crystal & system & method & remark & indium-115 quadrupolar coupling C_Q [MHz] \\
\hline
a-InGaZnO4 & In atom (bonded to 5 O; 3.30 Å from the defect) at interstitial H (charge +1; as a hydroxyl; nearest metals Ga at 2.5 Å, In at 2.6 Å, In at 2.8 Å, Zn at 2.8 Å and Ga at 2.8 Å) & LAK on r²SCAN geometries & such values missed their lab check, which had only other elements; a learned potential made the glass & 225 \\